Computed values

At the r²SCAN+rVV10 level, BaSr$_2$CrF$_8$ [P$\bar{1}$] shows a largest on-site spin moment of 3.267 Bohr magnetons.
According to SCAN, a free-standing 2D crystal of Tl$_2$ReBr$_6$ [C2/m] (number of layers: 2) (remark: not the ground state) has a largest on-site spin moment of 2.391 Bohr magnetons.
At the RS-DDH level, C substituting for N in Na5MoNO4 [Cmcm] (1 in 4) (remark: doubtful: differences from other cells or methods may come from unequal k-meshes, smearings or other settings) shows a largest on-site spin moment of 0.436 Bohr magnetons.
At the PBEsol+U level, the (10-10) surface of Sn2NiF6 [P-3] (10.1 Å film) shows a largest on-site spin moment of 1.800 Bohr magnetons.
At the HSE12s level, the (10$\bar{1}$1) face of NaMnCl$_3$ [R$\bar{3}$] (5.4 Å thick film) (remark: doubtful: the result may have an error that comes from the set-up or the analysis) shows a largest on-site spin moment of 4.577 Bohr magnetons.
According to r2SCAN, MnBi2S4 [C2/m] (remark: not the ground state) has a largest on-site spin moment of 4.483 Bohr magnetons.
According to LDA (VWN), PuBr$_3$ [Cmcm] has a largest on-site spin moment of 4.925 Bohr magnetons.
At the r2SCAN level, the (1 0 0) face of U$_3$O$_8$ [Cmmm] (3.5 Å thick film) (remark: doubtful: the cell isn't fully relaxed) shows a largest on-site spin moment of 0.862 Bohr magnetons.
According to HSE06, K2NaLi3Ni2O4 [C222] has a largest on-site spin moment of 0.915 Bohr magnetons.
According to r2SCAN, the (110) surface of Rb2AgNiF6 [Fm-3m] (5.9 Å film) has a largest on-site spin moment of 0.929 Bohr magnetons.
According to N12, Ge incorporated on the Ta sublattice in monoclinic Ba$_2$BiTaO$_6$ (1-in-4 replacement) has a largest on-site spin moment of 0.046 Bohr magnetons.
At the SCAN level, OsAlO$_4$ [P2$_1$/c] shows a largest on-site spin moment of 0.735 Bohr magnetons.